| Formula | Space group | Case | Method | Remark | Surface energy [J/m²] |
|---|---|---|---|---|---|
| Ga₂GeO₅(110) surface | P2₁/c | - | r²SCAN+rVV10 | - | 0.81 |
| GaNbI₈(101) surface | Cmcm | - | r²SCAN+U | - | 0.04 |
| Ca3CdO4 | Cmmm | (010) surface | r²SCAN | - | 0.78 |
| CaAsP₂(11̄0) surface | P1̄ | - | r²SCAN | - | 0.59 |
| Sc3CdN | Pm-3m | (110) surface | r²SCAN | - | 1.85 |
| NdAg₃Te₃(112̄3) surface | R3̄ | - | r²SCAN | - | 0.24 |
| La3HfO | Pm-3m | (110) surface | r²SCAN+rVV10 | perhaps lowered by a distortion | 1.25 |
| BaGdCl₅(131) surface | C2/c | - | r²SCAN | - | 0.30 |